| Formula | Symmetry | Method | Calculated E_gap [eV] |
|---|---|---|---|
| HgZn3S2Te2 | Cm | hybrid DFT (HSE06) | 0.2 |